Computed values

Crystal, Symmetry, System, Theory, Remark, Substitution energy [eV]
Ag1 La5, P4/mmm, "copper replacing silver, substitution level 1/4", DFT (PBEsol), -, 0.3
kesterite Cu2ZnSnSe4, -, "niobium replacing copper (site 1 of 2), substitution level 1/10", r2SCAN+D3(BJ)-ATM, -, 1.4
2H-MoSe2, P6_3/mmc, "germanium replacing molybdenum, substitution level 1/8", rVV10, -, 4.0
Br1 Cl2 Cs1 Pb1, Cmmm, "gold replacing lead, substitution level 1/6", BEEF-vdW, doubtful, 3.3
Ru2RhAl3, P4/mmm, "Ag substituting for Rh, 1 in 4", MACE-MPA-0 (machine-learned potential), -, 1.8
Al4 Mo1, Cm, "platinum replacing molybdenum (10-fold site), substitution level 1/6", r2SCAN+SOC, doubtful: it includes the strain energy of another functional's geometry, -0.9
β-GaS, -, "silicon replacing gallium, substitution level 1/16", r2SCAN+D3(BJ), -, 2.0
C1 Nb1 Ru1 Zr1, P-6m2, "tantalum replacing niobium, substitution level 1/8", HSE06 hybrid DFT, -, -0.2
Cu2 Ir1 Mg3, P-3m1, "nickel replacing copper (site 3 of 3), substitution level 1/12", SevenNet-l3i5 (machine-learned potential), -, -0.1
Heusler MnFe2Si, -, "cobalt replacing silicon, substitution level 1/8", SevenNet-l3i5 (machine-learned potential), -, 1.7
Ag1 Ga8 Mg2, Cmmm, "aluminum replacing gallium (site 3 of 3), substitution level 1/24", DFT (PBEsol), -, 0.1
La4 Rh1, I4_1/amd, "calcium replacing lanthanum, substitution level 1/24", N12, doubtful: it includes the strain energy of another functional's geometry, 0.3
Co1 Mg2 Ru1 Sb2, C2/c, "iron replacing cobalt, substitution level 1/4", BEEF-vdW, doubtful: it includes the strain energy of another functional's geometry, 0.4
kesterite Cu2ZnGeS4, -, "indium replacing germanium, substitution level 1/4", DFT (PBEsol), -, -0.1
Ni1 Ti2, Fd-3m, "silver replacing nickel, substitution level 1/8", r2SCAN+rVV10, -, 1.4
Ga2 Sc5 Sn1, Fmmm, "zinc replacing tin, substitution level 1/4", DFT (PBEsol), -, 1.7